Computed values

r2SCAN+rVV10 gives the (3 1 0) AgC6F5 surface [Cmcm, no. 63] (terminated by F (out of C2F2), with F (out of C2F2), C, CF (out of C2F), F, C (out of C2F), F, C2F (out of C2F2), C, 2 Ag, C, C2F (out of C2F2) and C beneath) a half the trace of the surface stress tensor (tensile positive) of 0.1 N/m. DFT-r2SCAN predicts that the (0 0 1) PrRh2Ge2 surface [I4/mmm, no. 139] (terminated by a half-occupied layer of Pr, with Ge beneath) has a half the trace of the surface stress tensor (tensile positive) of 0.7 N/m. DFT-r2SCAN predicts that the (0001) EuZnSi surface [P63/mmc, no. 194] (terminated by a half-occupied layer of Eu, with ZnSi beneath) has a half the trace of the surface stress tensor (tensile positive) of -0.4 N/m. r2SCAN+rVV10 gives the (0 0 1) BaAgAsS3 surface [C2/m, no. 12] (Ba-terminated, with AsS2 beneath) a half the trace of the surface stress tensor (tensile positive) of 0.1 N/m. DFT-r2SCAN gives the (1 1 0) full-Heusler Ru2TiSi surface (Ru2TiSi-terminated, with Ru2TiSi beneath) a half the trace of the surface stress tensor (tensile positive) of 3.5 N/m. DFT-r2SCAN gives the (10-10) surface of NiTi3S6 [R-3] (ending in NiTi3S6 over NiTi3S6) a half the trace of the surface stress tensor (tensile positive) of -0.2 N/m. DFT-r2SCAN gives the (1 0 0) Al8Ge surface [I4/mmm, no. 139] (terminated by a half-occupied layer of Al2Ge, with 3 Al beneath) a half the trace of the surface stress tensor (tensile positive) of 0.8 N/m. DFT-r2SCAN gives the (110) surface of Li2RhAl [F-43m] (ending in Li2RhAl over Li2RhAl) a half the trace of the surface stress tensor (tensile positive) of 0.0 N/m.